With r²SCAN + Landauer transport, we obtain for Co at the Σ11 (113)[1-10] symmetric tilt grain boundary in fcc Cu (sitting substitutionally on Cu positions, solute excess counted as 1.18 solute atoms per nm²) (remark: this method missed its lab check on pure metals' clean boundaries; the solute hardly binds there; the solute's site lies off the boundary plane; the functionals differ widely on the added resistance; what a magnetic solute adds depends strongly on the functional; may not be converged) an excess specific resistance relative to the clean boundary of 0.0224 fΩ m², a specific resistance of 0.0874 fΩ m², a mean electron reflectivity of 9.02 % and a Landauer conductance per unit cross-sectional area of 1.032 ×10¹⁵ S/m².